First-principles data

Compound & Space group & Case & Theory & Result \\
\hline
AlCuPtTi & F$\bar{4}$3m & - & HSE06 hybrid DFT & density of states within about 0.2 eV of the Fermi level 0.160 states/eV per atom; mean Fermi velocity 2.842 10⁵ m/s \\
Mn$_{2}$N & P6$_{3}$/mmc & +3.6% (0001) biaxial strain, out-of-plane dimension fixed & r2SCAN meta-GGA & density of states within about 0.2 eV of the Fermi level 0.856 states/eV per atom; energy relative to the unstrained cell 48.94 meV/atom; mean in-plane stress, positive in tension 23.35 GPa \\